- CuAl2-type iron distannide, Re-for-Sn substitution, site fraction 1/16: r²SCAN (remark: not the ground state) N(E) within ~0.4 eV of E_F 0.508 states/eV per atom, degree of spin polarisation around E_F -20.97 %, net spin magnetisation per cell 16.21 μB, highest spin moment of any atom 2.231 μB
- hexagonal Au1 In1 Sc1 (P-62m, #189), neutral gold-site vacancy (V(Au)) (next to 3 In and 6 Sc), cell size N_atoms = 27: BEEF-vdW N(E) within ~0.4 eV of E_F 0.532 states/eV per atom